Simulation summary

According to MS0, VSn2S3Te2Se (Cm) (remark: doubtful) has a DOS within ~0.2 eV of EF of 0.243 states/eV per atom.

At the DFT (LDA) level, monoclinic W2Co2NiRh (C2) ((001)-plane biaxial strain: +1.6%) shows a DOS within ~0.2 eV of EF of 1.075 states/eV per atom.

At the optB88-vdW level, monoclinic Co4Ag3Al (Cm) (moments aligned ferromagnetically) shows a DOS within ~0.2 eV of EF of 1.012 states/eV per atom, a spin polarization P close to the Fermi level of -62.49 % and a maximum spin magnetic moment on a single atom of 1.605 μ_B.

At the hybrid DFT (HSE06) level, orthorhombic WPd3Rh5 (Imm2) shows a DOS within ~0.2 eV of EF of 0.646 states/eV per atom.

According to BEEF-vdW, hexagonal LaPd2Ga (P63/mmc) has a DOS within ~0.2 eV of EF of 0.557 states/eV per atom.

According to MS2, tetragonal Cr8Al (I4/mmm) has a DOS within ~0.2 eV of EF of 0.672 states/eV per atom.

At the HSE12 level, HfTiNbPb (P4mm) shows a DOS within ~0.2 eV of EF of 0.394 states/eV per atom, a Fermi-surface average of vF of 5.749 10⁵ m/s, a VRH shear modulus G of 59.10 GPa, an E_VRH of 153.8 GPa, a C11 of 190.7 GPa and a C12 of 113.0 GPa.

At the BEEF-vdW level, hexagonal Zr2MoC2 (P-6m2) (constrained to the Ti2MoC2 lattice) shows a DOS within ~0.2 eV of EF of 0.305 states/eV per atom.

At the MGGAC level, hexagonal SrAgAs (P-6m2) shows a DOS within ~0.2 eV of EF of 0.114 states/eV per atom.

According to DFT (PBEsol), rhombohedral IrPtGe2Si2 (R-3m) ((0001) plane strained biaxially by +2.4%, remaining dimensions unchanged) has a DOS within ~0.2 eV of EF of 0.234 states/eV per atom and a mean in-plane normal stress in the tension-positive convention of 7.396 GPa.

At the DFT (LDA) level, YPd6Sb (P4/mmm) (+2.4% uniaxial strain along [001]) shows a DOS within ~0.2 eV of EF of 0.396 states/eV per atom.

At the v2-sregTM level, HfZn3Ga3 (R-3m) shows a DOS within ~0.2 eV of EF of 0.275 states/eV per atom.

According to OFR2, rhombohedral HfTi3MoC5 (R3m) has a DOS within ~0.2 eV of EF of 0.258 states/eV per atom.

According to WC, hexagonal ScRhGe (P-62m) has a DOS within ~0.2 eV of EF of 0.419 states/eV per atom.

According to DFT (r2SCAN), hexagonal BaPdP (P63/mmc) has a DOS within ~0.2 eV of EF of 0.599 states/eV per atom.

At the AM05 level, rhombohedral Sc2InS (R-3m) (under uniaxial strain of +3% in the [1-100] direction) shows a DOS within ~0.2 eV of EF of 0.501 states/eV per atom, a Fermi-surface average of vF of 3.936 10⁵ m/s, a strain-induced change in total energy of 5.284 meV per atom and a uniaxial stress σ (positive in tension) of 2.744 GPa.

According to optB86b-vdW, tetragonal Pd2NiSn (P4/mmm) has a DOS within ~0.2 eV of EF of 0.461 states/eV per atom and a Fermi-surface average of vF of 1.714 10⁵ m/s.

According to DFT (r2SCAN), monoclinic Sb4SSe5 (C2/m) has a DOS within ~0.2 eV of EF of 0.102 states/eV per atom.

According to hybrid DFT (HSE06), tetragonal AgInSb (I4mm) has a DOS within ~0.2 eV of EF of 0.367 states/eV per atom and a Fermi-surface average of vF of 10.17 10⁵ m/s.

According to DFT (LDA), tetragonal Co4Pt5Cd (P4/mmm) (constrained to the Co4Pt5Zn lattice) has a DOS within ~0.2 eV of EF of 1.042 states/eV per atom, a spin polarization P close to the Fermi level of -47.40 %, a maximum spin magnetic moment on a single atom of 1.737 μ_B and an orbital moment of the most magnetic element of 0.074 μ_B.

According to DFT (LDA), hexagonal TiPdGe (P-62m) (+2% strain along [1-100], no Poisson relaxation) has a DOS within ~0.2 eV of EF of 0.543 states/eV per atom.

According to DFT (LDA), tetragonal Pt2HfGe2 (I4/mmm) has a DOS within ~0.2 eV of EF of 0.458 states/eV per atom.

At the OFR2 level, orthorhombic barium vanadium sulfide shows a DOS within ~0.2 eV of EF of 0.448 states/eV per atom, a spin polarization P close to the Fermi level of 74.68 % and a maximum spin magnetic moment on a single atom of 0.749 μ_B.

According to MS1, La2FeO4 (I4/mmm) has a DOS within ~0.2 eV of EF of 0.336 states/eV per atom, a spin polarization P close to the Fermi level of -61.40 % and a maximum spin magnetic moment on a single atom of 2.386 μ_B.

According to DFT (PBEsol), rhombohedral Fe3Zn (R-3m) has a DOS within ~0.2 eV of EF of 1.079 states/eV per atom, a Fermi-surface average of vF of 2.684 10⁵ m/s, a spin polarization P close to the Fermi level of 10.71 %, a maximum spin magnetic moment on a single atom of 1.486 μ_B, a MAE per atom (> 0 for easy axis) of -0.034 meV per atom and a MAE density (easy axis if positive) of -0.498 MJ/m³.

According to DFT (PBEsol), orthorhombic Zr4N (Cmce) has a DOS within ~0.2 eV of EF of 0.767 states/eV per atom.

At the LAK level, Si2Ge (P63/mmc) (on the lattice of Ni2Ge) shows a DOS within ~0.2 eV of EF of 0.369 states/eV per atom.

According to hybrid DFT (HSE06), tetragonal Ir8Si (I4/mmm) has a DOS within ~0.2 eV of EF of 0.790 states/eV per atom.

At the DFT (r2SCAN) level, TiFe3Al2 (P4/mmm) shows a DOS within ~0.2 eV of EF of 0.508 states/eV per atom, a spin polarization P close to the Fermi level of -59.59 % and a maximum spin magnetic moment on a single atom of 2.221 μ_B.

At the DFT (PBEsol) level, tetragonal CrCoCuIn (P4/nmm) shows a DOS within ~0.2 eV of EF of 0.844 states/eV per atom, a spin polarization P close to the Fermi level of 43.59 % and a maximum spin magnetic moment on a single atom of 2.472 μ_B.

At the DFT (PBEsol) level, Mo4Fe (I4/m) shows a DOS within ~0.2 eV of EF of 0.781 states/eV per atom, a spin polarization P close to the Fermi level of 18.12 % and a maximum spin magnetic moment on a single atom of 2.255 μ_B.

According to DFT (PBEsol), hexagonal tungsten carbide (P-6m2) (+2.4% strain along [1-100], no Poisson relaxation) has a DOS within ~0.2 eV of EF of 0.153 states/eV per atom, a Fermi-surface average of vF of 5.195 10⁵ m/s, a strain-induced change in total energy of 12.17 meV per atom and a uniaxial stress σ (positive in tension) of 16.46 GPa.